compound & space group & case & method & result \\
\hline
Cs$_{2}$F$_{6}$InSc & Fm$\bar{3}$m & - & HSE06 & computed smallest direct gap 5.405 eV \\
S$_{3}$SeSnTi & P3m1 & - & PBE+D3(BJ) & volume 21.2 Å³/atom \\
FeMnNi$_{6}$ & P4/mmm & - & vdW-DF-C09 & density of states within about 0.2 eV of the Fermi level 0.777 states/eV per atom; spin polarisation near the Fermi level -29.32 %; largest spin moment on one atom 3.187 μB \\
ordered LiFeP$_{0.5}$As$_{0.5}$ & P4mm & +3% biaxial strain in the (110) plane, other dimensions held & MACE-MPA-0 (machine-learned potential) & energy relative to the unstrained cell 10.73 meV/atom; mean in-plane stress, positive in tension 3.728 GPa \\